PBE+U run on SrMnSnO4 [P212121] finished: unit-cell edge length a = 6.121 Å, b lattice parameter = 6.631 Å, lattice constant c = 11.38 Å
DFT (PBE) run on rhombohedral Ga7AlN2P6 [#160] finished: unit-cell edge length a = 3.728 Å, lattice constant c = 73.34 Å, mass per unit volume = 4.114 g/cc, avg. NN distance r_NN = 2.223 Å
DFT (PBE) run on AlGa5P6 [Cm] finished: unit-cell edge length a = 6.742 Å, b lattice parameter = 11.68 Å, lattice constant c = 6.742 Å, mass per unit volume = 3.726 g/cc, avg. NN distance r_NN = 2.382 Å, β angle of the conventional unit cell = 109.5 deg
PBE+D3(BJ) run on trigonal ordered HfS0.5Se1.5 [#156], +1.2% [11-20] uniaxial strain finished: unit-cell edge length a = 3.691 Å, lattice constant c = 11.98 Å, mass per unit volume = 7.304 g/cc, avg. NN distance r_NN = 2.620 Å, shortest Se–neighbor distance in the first coordination shell = 2.658 Å, longest Se bond length in the first coordination shell = 2.683 Å